Computed values

amorphous InZnO_x (In/Zn = 2/1), In atom (with a share of the trapped electrons; neighbours O at 2.02, 2.06, 2.13 and 2.14 Å; nearest metal In at 3.05 Å; 3.73 Å from the defect) at an O vacancy (charge 0; the missing O was bonded to 3 In and 1 Zn; nearest metals In at 1.6 Å, Zn at 1.8 Å, In at 2.0 Å, In at 2.9 Å and In at 3.7 Å) / r2SCAN meta-GGA (remark: not checked against measurements; a learned potential made the glass; includes a lasting rearrangement of the glass; with the core hole its sign may differ) / initial-state In 1s binding-energy shift (relative to its element's mean in the defect-free film): 0.36 eV / initial-state In 1s binding-energy shift (relative to the same atom without the defect): 0.27 eV
amorphous In-Ga-Zn oxide (In:Ga:Zn = 3:2:1), In atom (bonded to 6 O; 2.67 Å from the defect) at interstitial H (charge +1; as a hydroxyl; nearest metals Zn at 2.3 Å, In at 2.4 Å, In at 2.6 Å, In at 2.7 Å and In at 3.5 Å) / r2SCAN meta-GGA (remark: not checked against measurements; a learned potential made the glass; without the cell's charged background, about 0.2 eV higher per unit of positive charge; with the core hole its sign may differ) / initial-state In 1s binding-energy shift (relative to its element's mean in the defect-free film): 0.37 eV / initial-state In 1s binding-energy shift (relative to the same atom without the defect): 0.34 eV
amorphous In-Ga oxide (In:Ga = 2:1), In atom (bonded to 6 O; 3.80 Å from the defect) at interstitial H (charge -1; as a hydroxyl; nearest metals In at 2.1 Å, In at 2.4 Å, In at 2.4 Å, In at 2.7 Å and In at 2.8 Å) / r2SCAN meta-GGA (remark: not checked against measurements; a learned potential made the glass; the structure isn't a minimum in HSE06; it may ionize in a larger cell; metals trap two of the electrons, and in HSE06 such forms are almost never as stable as charge +1; without the cell's charged background, about 0.2 eV higher per unit of positive charge; with the core hole its sign may differ) / initial-state In 1s binding-energy shift (relative to its element's mean in the defect-free film): -0.13 eV / initial-state In 1s binding-energy shift (relative to the same atom without the defect): -0.04 eV
amorphous In-Ga-Zn oxide (In:Ga:Zn = 10:1:1), In atom (bonded to 5 O; 3.47 Å from the defect) at an O vacancy (charge +2; the missing O was bonded to 2 In and 1 Zn; nearest metals Zn at 1.7 Å, In at 2.5 Å, In at 2.6 Å, In at 3.4 Å and In at 3.5 Å) / r2SCAN meta-GGA (remark: not checked against measurements; a learned potential made the glass; without the cell's charged background, about 0.2 eV higher per unit of positive charge; with the core hole its sign may differ) / initial-state In 1s binding-energy shift (relative to its element's mean in the defect-free film): 0.43 eV / initial-state In 1s binding-energy shift (relative to the same atom without the defect): 0.38 eV
amorphous In-Zn oxide (In:Zn = 1:2), In atom (bonded to 6 O; 3.07 Å from the defect) at an O vacancy holding one H (charge -1; as H on metal; the missing O was bonded to 2 In and 2 Zn; nearest metals Zn at 1.9 Å, In at 1.9 Å, Zn at 2.4 Å, In at 2.6 Å and Zn at 3.0 Å) / r2SCAN meta-GGA (remark: not checked against measurements; a learned potential made the glass; it may ionize in a larger cell; metals trap two of the electrons, and in HSE06 such forms are almost never as stable as charge +1; without the cell's charged background, about 0.2 eV higher per unit of positive charge; with the core hole its sign may differ) / initial-state In 1s binding-energy shift (relative to its element's mean in the defect-free film): -0.39 eV / initial-state In 1s binding-energy shift (relative to the same atom without the defect): -0.12 eV
a-In2O3, In atom (bonded to 6 O; 2.83 Å from the defect) at interstitial H (charge +1; as a hydroxyl; nearest metals In at 2.5 Å, In at 2.6 Å, In at 2.7 Å, In at 2.8 Å and In at 2.9 Å) / r2SCAN meta-GGA (remark: not checked against measurements; a learned potential made the glass; without the cell's charged background, about 0.2 eV higher per unit of positive charge; with the core hole its sign may differ) / initial-state In 1s binding-energy shift (relative to its element's mean in the defect-free film): 0.00 eV / initial-state In 1s binding-energy shift (relative to the same atom without the defect): 0.19 eV
amorphous InZnO_x (In/Zn = 5/1), In atom (bonded to 5 O; to 6 O without the defect; 3.04 Å from the defect) at interstitial H (charge +1; as a hydroxyl; nearest metals Zn at 2.4 Å, In at 2.6 Å, In at 2.7 Å, In at 2.8 Å and Zn at 2.8 Å) / r2SCAN meta-GGA (remark: not checked against measurements; a learned potential made the glass; without the cell's charged background, about 0.2 eV higher per unit of positive charge; with the core hole its sign may differ) / initial-state In 1s binding-energy shift (relative to its element's mean in the defect-free film): -0.01 eV / initial-state In 1s binding-energy shift (relative to the same atom without the defect): 0.17 eV
amorphous InGaZnO4 (cooled at 3 K/ps), In atom (bonded to 6 O; to 5 O without the defect; 3.89 Å from the defect) at an O vacancy with one H 2.2 Å away (charge -1; as H on metal; the missing O was bonded to 1 In, 1 Ga and 2 Zn; the metals nearest to the vacant site are Ga at 1.7 Å, Zn at 1.8 Å, Zn at 2.3 Å, In at 2.4 Å and Zn at 2.9 Å) / r2SCAN meta-GGA (remark: not checked against measurements; a learned potential made the glass; metals trap two of the electrons, and in HSE06 such forms are almost never as stable as charge +1; without the cell's charged background, about 0.2 eV higher per unit of positive charge; with the core hole its sign may differ) / initial-state In 1s binding-energy shift (relative to its element's mean in the defect-free film): 0.41 eV / initial-state In 1s binding-energy shift (relative to the same atom without the defect): -0.18 eV
amorphous In-Ga-Zn oxide (In:Ga:Zn = 3:1:1), In atom (bonded to 4 O; to 5 O without the defect; 2.25 Å from the defect) at an O vacancy with one H 2.7 Å away (charge -1; as H on metal; the missing O was bonded to 4 In; the metals nearest to the vacant site are In at 1.9 Å, In at 2.3 Å, In at 2.6 Å, In at 2.7 Å and In at 2.8 Å) / r2SCAN meta-GGA (remark: not checked against measurements; a learned potential made the glass; it may ionize in a larger cell; metals trap two of the electrons, and in HSE06 such forms are almost never as stable as charge +1; without the cell's charged background, about 0.2 eV higher per unit of positive charge; with the core hole its sign may differ) / initial-state In 1s binding-energy shift (relative to its element's mean in the defect-free film): -0.04 eV / initial-state In 1s binding-energy shift (relative to the same atom without the defect): 0.40 eV